Relaxed structures from a DFT study of the aqueous equilibrium [Mn(C3H2O4)(H2O)4] + H2O ⇌ [Mn(C3H2O4)(OH)(H2O)4]⁻ + H⁺; ligand, in any protonation state: malonate

They can include metastable forms and fragments. Learned potentials proposed many of the starting structures.

A dissolved species (3 C, 7 H, 1 Mn and 7 O atoms, charge -1, sextet), relaxed in B3LYP-D4 in a continuum of water:
18
pbc="F F F"
Mn 0.231 -0.817 0.327
O -1.058 3.156 0.993
C -0.926 2.005 0.529
O -0.283 1.073 1.127
C -1.583 1.669 -0.814
C -0.618 1.142 -1.884
O 0.094 0.122 -1.591
O -0.584 1.713 -2.994
H -2.315 0.866 -0.621
H -2.117 2.545 -1.195
O -1.017 -2.379 0.388
O 2.3 -1.366 -0.335
O 1.07 -1.201 2.41
H -1.512 -2.55 -0.425
H 2.414 -1.458 -1.295
H 2.698 -2.163 0.05
H 1.491 -0.435 2.832
H 1.714 -1.922 2.497

A dissolved species (3 C, 9 H, 1 Mn and 8 O atoms, charge -1, sextet), relaxed in B3LYP-D4 in a continuum of water:
21
pbc="F F F"
Mn -0.96 0.163 -1.203
O -0.918 -0.211 0.928
C 0.008 -0.835 1.54
O 0.604 -1.842 1.069
C 0.443 -0.295 2.887
C 1.534 0.792 2.777
O 2.126 1.1 3.84
O 1.766 1.322 1.649
H -0.414 0.166 3.401
H 0.829 -1.105 3.521
O -2.852 0.766 -1.352
O -0.086 -1.848 -1.459
O 0.694 1.509 -0.753
O -0.407 0.462 -3.394
H -3.146 1.028 -2.235
H -0.698 -2.558 -1.707
H 0.194 -2.031 -0.509
H 1.439 1.546 -1.371
H 1.085 1.393 0.164
H -1.119 0.825 -3.945
H -0.122 -0.346 -3.85

A dissolved species (3 C, 11 H, 1 Mn and 9 O atoms, charge -1, sextet), relaxed in B3LYP-D4 in a continuum of water:
24
pbc="F F F"
Mn -0.208 -1.152 0.15
O -1.04 0.814 0.148
C -0.385 1.886 0.371
O 0.544 1.977 1.217
C -0.722 3.092 -0.48
C 0.031 3.104 -1.829
O -0.146 4.111 -2.556
O 0.774 2.122 -2.13
H -1.798 3.107 -0.707
H -0.471 4.022 0.051
O -1.155 -2.435 -1.144
O 1.028 -3.32 0.051
O 1.22 -0.518 1.765
O -1.495 -1.839 1.902
O 1.237 -0.389 -1.386
H -2.041 -2.721 -0.88
H 0.877 -3.86 0.842
H 0.189 -3.388 -0.478
H 1.077 0.472 1.685
H 2.156 -0.669 1.564
H -1.06 -1.813 2.77
H -1.846 -2.741 1.822
H 1.061 0.57 -1.611
H 2.172 -0.433 -1.136

A dissolved species (3 C, 5 H, 1 Mn and 6 O atoms, charge -1, sextet), relaxed in B3LYP-D4 in a continuum of water:
15
pbc="F F F"
Mn -0.088 0.964 1.131
O -0.418 1.218 -0.899
C -0.037 0.407 -1.82
O -0.091 0.678 -3.033
C 0.477 -0.972 -1.388
C 1.648 -0.958 -0.398
O 1.49 -0.319 0.706
O 2.686 -1.58 -0.684
H 0.752 -1.555 -2.273
H -0.363 -1.48 -0.882
O -1.572 -0.541 1.726
O -0.045 2.354 2.508
H -0.248 3.256 2.224
H -1.742 -1.241 1.074
H -2.448 -0.228 2.007

A dissolved species (3 C, 11 H, 1 Mn and 9 O atoms, charge -1, sextet), relaxed in B3LYP-D4 in a continuum of water:
24
pbc="F F F"
Mn -1.245 -0.091 -0.39
O 0.477 0.607 0.68
C 1.606 0.9 0.163
O 1.74 1.501 -0.935
C 2.844 0.437 0.903
C 3.223 -1.027 0.59
O 4.274 -1.456 1.124
O 2.477 -1.711 -0.174
H 3.707 1.067 0.646
H 2.681 0.505 1.99
O -2.77 1.738 0.507
O -3.175 -0.402 -1.004
O 0.057 -1.657 -1.244
O -0.642 1.317 -2.056
O -1.656 -1.277 1.504
H -3.274 1.076 -0.038
H -1.137 2.151 -2.054
H 0.968 -1.649 -0.826
H -3.338 -0.276 -1.95
H -1.211 -0.936 2.296
H -0.261 -2.57 -1.176
H -3.035 1.569 1.424
H 0.28 1.542 -1.732
H -2.59 -1.36 1.751

A dissolved species (3 C, 9 H, 1 Mn and 8 O atoms, charge -1, sextet), relaxed in B3LYP-D4 in a continuum of water:
21
pbc="F F F"
Mn 0.967 -1.034 -0.534
O -0.743 -0.276 -1.458
C -1.767 0.425 -1.141
O -2.677 0.709 -1.946
C -1.85 0.952 0.297
C -0.959 2.196 0.458
O -1.397 3.291 0.043
O 0.196 2.041 0.984
H -1.53 0.164 0.99
H -2.888 1.235 0.511
O -0.293 -2.799 0.166
O 1.946 1.008 -0.923
O 1.048 -0.364 1.565
O 2.352 -2.219 -1.328
H 2.881 1.072 -0.675
H 0.463 -0.85 2.166
H 3.102 -1.775 -1.748
H -1.124 -2.54 0.597
H 1.469 1.608 -0.308
H 0.134 -3.411 0.787
H 0.673 0.569 1.497

A dissolved species (3 C, 7 H, 1 Mn and 7 O atoms, charge -1, sextet), relaxed in B3LYP-D4 in a continuum of water:
18
pbc="F F F"
Mn 0.705 -0.667 -0.745
O -0.179 1.241 -0.741
C -0.894 1.751 0.191
O -1.134 2.972 0.281
C -1.518 0.805 1.225
C -0.548 -0.115 1.977
O 0.23 -0.866 1.29
O -0.578 -0.118 3.224
H -2.097 1.389 1.948
H -2.216 0.149 0.675
O 2.727 0.22 -0.028
O -1.211 -1.806 -1.31
O 1.607 -1.645 -2.232
H 3.308 0.541 -0.735
H -1.338 -1.936 -2.264
H 2.549 -1.458 -2.345
H -2.047 -1.429 -0.993
H 2.634 0.971 0.581

A dissolved species (3 C, 5 H, 1 Mn and 6 O atoms, charge -1, sextet), relaxed in B3LYP-D4 in a continuum of water:
15
pbc="F F F"
Mn 0.915 -0.213 -0.924
O -0.921 -1.101 -0.546
C -1.602 -0.988 0.537
O -2.793 -1.337 0.634
C -0.89 -0.422 1.771
C -0.26 0.964 1.588
O -0.56 1.873 2.382
O 0.583 1.116 0.629
H -0.066 -1.117 2.01
H -1.583 -0.4 2.618
O 2.574 -1.172 -1.344
O 0.398 0.919 -2.723
H 3.317 -1.041 -0.738
H -0.237 1.649 -2.632
H 1.126 1.27 -3.261

A dissolved species with 12 outer waters (3 C, 31 H, 1 Mn and 19 O atoms, charge -1, sextet), relaxed in B3LYP-D4 in a continuum of water:
54
pbc="F F F"
Mn -0.324 -1.075 0.143
O -1.662 2.971 0.51
C -1.464 1.829 0.026
O -1.2 0.813 0.744
C -1.572 1.643 -1.484
C -0.346 1.003 -2.132
O 0.092 -0.094 -1.668
O 0.172 1.576 -3.124
H -2.415 0.952 -1.656
H -1.798 2.597 -1.967
O -1.905 -2.339 0.455
O 1.075 -2.708 -0.585
O 0.893 -1.005 1.939
H -2.022 -2.443 1.414
H 0.51 -3.52 -0.637
H 1.765 -2.876 0.097
H 1.061 -0.134 2.392
H 1.754 -1.482 1.858
O -2.423 0.478 3.166
H -1.958 0.684 2.319
H -2.063 1.113 3.803
O 4.696 -1.372 -0.488
H 5.532 -1.828 -0.667
H 4.127 -1.546 -1.286
O 1.344 1.318 3.197
H 0.651 2.024 3.119
H 1.441 1.165 4.149
O 2.975 -1.913 -2.514
H 2.198 -2.159 -1.967
H 2.712 -1.114 -3.031
O -4.012 -1.142 -0.62
H -3.237 -1.621 -0.197
H -4.689 -1.823 -0.742
O -2.19 5.215 -0.981
H -2.008 4.399 -0.456
H -2.564 5.838 -0.341
O -0.943 -4.526 -0.63
H -1.403 -3.754 -0.166
H -0.912 -5.241 0.024
O -0.49 3.332 2.938
H -1.168 3.306 3.63
H -0.983 3.188 2.089
O 3.053 -2.53 1.318
H 3.489 -3.199 1.866
H 3.753 -2.137 0.732
O -0.612 4.01 -4.119
H -0.217 4.035 -5.002
H -0.351 3.13 -3.754
O -1.271 -2.045 3.521
H -0.434 -1.848 3.055
H -1.743 -1.183 3.479
O 2.389 0.307 -4.066
H 1.587 0.781 -3.72
H 3.111 0.949 -3.985

A dissolved species with 12 outer waters (3 C, 31 H, 1 Mn and 19 O atoms, charge -1, sextet), relaxed in B3LYP-D4 in a continuum of water:
54
pbc="F F F"
Mn 0.198 -0.101 0.983
O -2.155 3.348 1.775
C -1.773 2.241 1.341
O -0.735 1.64 1.792
C -2.579 1.55 0.245
C -1.787 1.221 -1.021
O -0.677 0.606 -0.881
O -2.27 1.541 -2.128
H -2.923 0.585 0.656
H -3.456 2.15 -0.014
O -0.472 -2.038 0.937
O 2.169 -0.156 -0.011
O 1.138 -0.398 2.961
H -0.46 -2.39 0.027
H 2.028 -0.279 -0.98
H 2.704 -0.944 0.294
H 1.902 0.205 3.166
H 1.45 -1.322 3.031
O -1.837 0.099 -4.431
H -1.931 0.629 -3.602
H -2.016 -0.83 -4.152
O 2.987 1.501 3.433
H 3.333 1.694 2.53
H 2.254 2.152 3.554
O -4.249 4.75 0.706
H -3.495 4.234 1.087
H -4.19 5.619 1.129
O 0.775 0.071 -5.14
H 1.042 0.966 -5.4
H -0.2 0.136 -4.944
O 1.117 -0.553 -2.485
H 0.37 -0.033 -2.093
H 1.138 -0.311 -3.441
O -0.173 -2.868 -1.869
H 0.392 -2.099 -2.141
H 0.372 -3.656 -2.015
O 0.765 3.124 3.542
H 0.299 3.148 4.39
H 0.175 2.603 2.939
O 3.698 1.986 0.793
H 4.617 1.81 0.544
H 3.18 1.234 0.417
O -2.923 -1.935 1.933
H -1.997 -2.012 1.547
H -3.081 -2.782 2.373
O 1.408 -3.111 2.354
H 0.617 -2.809 1.786
H 1.189 -3.98 2.721
O 3.532 -2.263 0.927
H 3.776 -2.896 0.235
H 2.812 -2.707 1.446
O -2.299 -2.51 -3.573
H -1.536 -2.714 -2.976
H -2.227 -3.148 -4.298

A dissolved species with 12 outer waters (3 C, 33 H, 1 Mn and 20 O atoms, charge -1, sextet), relaxed in B3LYP-D4 in a continuum of water:
57
pbc="F F F"
Mn -0.771 0.799 -0.267
O -0.625 0.483 1.88
C 0.072 -0.403 2.461
O 0.162 -1.598 2.051
C 0.848 0.028 3.69
C 2.009 0.984 3.366
O 2.464 1.677 4.309
O 2.475 1.006 2.185
H 0.168 0.533 4.39
H 1.279 -0.843 4.206
O -2.516 1.831 -0.156
O -0.77 -1.418 -0.428
O 1.112 1.788 -0.058
O -0.633 0.779 -2.504
H -2.782 2.295 -0.962
H -1.699 -1.724 -0.588
H -0.504 -1.69 0.493
H 1.777 1.821 -0.8
H 1.603 1.52 0.757
H -1.51 0.461 -2.855
H -0.031 0.015 -2.699
O 2.868 1.841 -2.084
H 3.062 0.879 -2.149
H 2.266 2.057 -2.834
O 2.867 -1.29 0.747
H 2.758 -0.45 1.258
H 2.034 -1.758 0.924
O -3.369 -1.823 -1.027
H -3.818 -1.182 -0.407
H -3.874 -2.648 -0.986
O 0.904 2.581 -3.909
H 0.972 2.268 -4.823
H 0.245 1.983 -3.482
O -4.371 0.111 0.53
H -3.674 0.804 0.286
H -4.245 -0.053 1.476
O -2.569 3.436 1.973
H -2.567 2.857 1.155
H -3.394 3.94 1.916
O 1.401 1.559 6.812
H 1.918 2.197 7.324
H 1.784 1.601 5.897
O -2.856 -0.453 -3.414
H -2.317 -1.085 -3.944
H -3.111 -0.962 -2.611
O 3.263 -0.899 -1.888
H 4.073 -1.36 -2.151
H 3.161 -1.054 -0.908
O 0.748 -1.562 -2.716
H 1.699 -1.406 -2.504
H 0.304 -1.711 -1.849
O 1.566 -3.542 3.374
H 1.246 -4.367 2.981
H 1.063 -2.831 2.907
O -1.071 -2.174 -4.7
H -0.323 -1.997 -4.084
H -0.769 -1.853 -5.563

A dissolved species with 12 outer waters (3 C, 33 H, 1 Mn and 20 O atoms, charge -1, sextet), relaxed in B3LYP-D4 in a continuum of water:
57
pbc="F F F"
Mn -0.766 0.268 -1.165
O -0.418 -0.278 0.927
C 0.51 -1.051 1.334
O 0.861 -2.088 0.711
C 1.209 -0.669 2.622
C 2.031 0.622 2.51
O 2.336 1.218 3.567
O 2.397 0.999 1.349
H 0.46 -0.539 3.416
H 1.898 -1.468 2.936
O -2.721 0.794 -0.992
O -0.326 -1.845 -1.653
O 1.027 1.452 -0.967
O -0.691 0.751 -3.345
H -3.119 0.911 -1.871
H -1.174 -2.368 -1.714
H 0.126 -2.132 -0.812
H 1.71 1.172 -1.637
H 1.461 1.293 -0.093
H -1.604 0.675 -3.71
H -0.134 0.091 -3.81
O 2.911 0.459 -2.626
H 3.364 -0.003 -1.878
H 2.399 -0.231 -3.101
O 0.823 0.876 5.866
H 1.384 0.955 5.059
H -0.095 0.964 5.526
O 3.909 3.227 0.932
H 3.939 3.269 -0.035
H 3.361 2.425 1.127
O 1.125 -1.284 -3.878
H 0.653 -1.704 -3.118
H 1.257 -1.979 -4.54
O -3.368 0.667 -3.933
H -3.727 1.292 -4.581
H -3.741 -0.193 -4.183
O -3.24 2.74 0.679
H -3.064 2.023 -0.012
H -3.066 3.579 0.227
O -3.853 -1.356 -0.004
H -4.814 -1.256 -0.066
H -3.465 -0.496 -0.369
O 3.397 -3.042 0.659
H 3.388 -3.772 0.022
H 2.451 -2.765 0.746
O -2.685 -3.123 -1.685
H -3.131 -3.085 -2.545
H -3.199 -2.507 -1.095
O 4.057 -0.508 -0.317
H 3.906 -1.445 -0.056
H 3.479 0 0.294
O -1.134 1.99 2.302
H -1.893 2.321 1.765
H -0.839 1.178 1.827
O -1.766 1.181 4.804
H -1.58 1.47 3.87
H -2.215 0.327 4.717

A dissolved species with 12 outer waters (3 C, 35 H, 1 Mn and 21 O atoms, charge -1, sextet), relaxed in B3LYP-D4 in a continuum of water:
60
pbc="F F F"
Mn -1.097 -0.136 -0.705
O -0.643 -0.412 1.464
C 0.408 -0.943 1.94
O 0.949 -1.971 1.446
C 1.046 -0.271 3.14
C 1.838 0.994 2.776
O 2.181 1.749 3.716
O 2.133 1.207 1.557
H 0.269 0.012 3.864
H 1.744 -0.958 3.642
O -2.008 1.74 -0.531
O -0.217 -2.269 -0.912
O 0.914 0.722 -0.799
O -1.027 -0.084 -2.991
H -2.85 1.803 -1.003
H -0.939 -2.94 -0.848
H 0.274 -2.31 -0.043
H 1.624 0.408 -1.409
H 1.344 0.844 0.08
H -0.666 0.802 -3.27
H -0.372 -0.746 -3.302
O -3.133 -1.16 -0.657
H -3.698 -0.793 0.074
H -3.56 -0.923 -1.515
O 1.756 3.751 0.534
H 2.583 4.024 0.109
H 1.958 2.872 0.934
O 1.016 -1.991 -3.269
H 1.047 -2.788 -3.819
H 0.626 -2.268 -2.4
O 2.972 -0.234 -2.32
H 3.412 -0.505 -1.481
H 2.471 -1.008 -2.654
O 4.064 -0.465 0.228
H 3.439 0.137 0.684
H 3.969 -1.31 0.725
O -0.024 2.344 -3.644
H 0.925 2.24 -3.811
H -0.082 2.873 -2.801
O -0.414 3.678 -1.319
H 0.349 3.672 -0.701
H -1.038 2.959 -0.98
O -2.454 1.599 2.062
H -2.337 1.781 1.077
H -1.757 0.922 2.195
O -3.753 -0.417 -3.211
H -2.777 -0.315 -3.314
H -4.002 -1.128 -3.821
O 3.518 -2.703 1.799
H 2.552 -2.484 1.743
H 3.606 -3.569 1.375
O 1.62 1.112 6.308
H 2.103 1.767 6.833
H 1.822 1.346 5.366
O -2.473 -3.8 -0.624
H -2.805 -4.24 -1.421
H -2.887 -2.902 -0.631
O -4.459 -0.165 1.481
H -5.266 0.333 1.286
H -3.793 0.518 1.766

A dissolved species with 12 outer waters (3 C, 35 H, 1 Mn and 21 O atoms, charge -1, sextet), relaxed in B3LYP-D4 in a continuum of water:
60
pbc="F F F"
Mn -1.284 -0.681 -0.35
O -0.631 -0.905 1.755
C 0.423 -1.499 2.16
O 0.851 -2.573 1.665
C 1.193 -0.834 3.289
C 1.872 0.476 2.875
O 2.1 1.32 3.781
O 2.209 0.63 1.662
H 0.511 -0.63 4.126
H 1.986 -1.506 3.651
O -2.762 0.771 -0.031
O -0.258 -2.622 -0.751
O 0.488 0.568 -0.473
O -1.571 -0.514 -2.61
H -2.549 1.318 0.742
H -0.805 -3.399 -1.035
H 0.134 -2.824 0.141
H 0.81 1.159 -1.202
H 1.118 0.617 0.279
H -2.034 0.351 -2.736
H -0.726 -0.469 -3.126
O -3.291 -1.932 -0.111
H -3.707 -1.057 0.014
H -3.53 -2.209 -1.022
O -2.854 1.86 -2.316
H -2.876 1.512 -1.338
H -3.773 2.005 -2.584
O 3.505 2.93 0.823
H 3.478 3.436 1.661
H 3.056 2.09 1.079
O 2.045 -2.118 -2.169
H 2.585 -1.815 -1.404
H 1.196 -2.377 -1.739
O 1.267 2.061 -2.577
H 1.155 1.301 -3.19
H 0.495 2.653 -2.743
O -0.939 3.693 -2.865
H -1.088 4.012 -3.768
H -1.69 3.069 -2.684
O -1.309 1.654 2.546
H -1.054 0.723 2.342
H -1.615 1.63 3.464
O 0.86 -0.377 -3.838
H 1.394 -1 -3.271
H 0.995 -0.659 -4.755
O -1.8 -4.623 -1.755
H -2.338 -5.072 -1.085
H -2.421 -4.004 -2.208
O 3.25 -1.6 0.329
H 2.622 -2.217 0.751
H 2.975 -0.744 0.724
O 3.142 3.821 3.503
H 2.747 2.916 3.594
H 2.393 4.429 3.594
O -3.305 -2.595 -2.815
H -2.689 -1.828 -2.924
H -3.938 -2.556 -3.547
O 1.089 1.133 6.314
H 1.456 1.183 5.397
H 1.438 1.918 6.761
